Calculated properties

formula; symmetry; theory; result; lab value
Sr2HfZrS6; P21/c; DFT (r2SCAN); "density 4.50 g cm⁻³; E_hull (compound itself excluded from the hull) 6 meV/atom; cohesive energy 5.43 eV atom⁻¹"; -
Sn7Sr9K8HCl38F; P1; r²SCAN+rVV10; "density 3.25 g cm⁻³; E_hull (compound itself excluded from the hull) 34 meV/atom; cohesive energy 3.80 eV atom⁻¹"; -
NbBeCsSe4; I-4; DFT (r2SCAN); "density 4.17 g cm⁻³; E_hull (compound itself excluded from the hull) 35 meV/atom; cohesive energy 4.07 eV atom⁻¹"; -
antiperovskite SnSr3O; Pm-3m; r²SCAN+rVV10; "density 4.91 g cm⁻³; E_hull (compound itself excluded from the hull) -64 meV/atom; cohesive energy 4.15 eV atom⁻¹"; density = 4.78 g/cm³ (perovskite type)
β-sodium metaaluminate; -; DFT (r2SCAN); "density 2.77 g cm⁻³; E_hull (compound itself excluded from the hull) -107 meV/atom; cohesive energy 5.40 eV atom⁻¹"; density = 2.693 g/cm³ (β)
W2Be3Si; P4332; DFT (r2SCAN); "density 10.73 g cm⁻³; E_hull (compound itself excluded from the hull) 44 meV/atom; cohesive energy 5.61 eV atom⁻¹; DOS at the Fermi level 0.42 per eV per atom"; -
Cu6La9Ca2RaN12; Amm2; DFT (r2SCAN); "density 6.65 g cm⁻³; E_hull (compound itself excluded from the hull) 46 meV/atom; cohesive energy 5.10 eV atom⁻¹; DOS at the Fermi level 0.22 per eV per atom"; -
Ag3Fe2B; P-3m1; DFT (r2SCAN); "density 8.96 g cm⁻³; E_hull (compound itself excluded from the hull) 244 meV/atom; cohesive energy 3.90 eV atom⁻¹; DOS at the Fermi level 0.55 per eV per atom"; -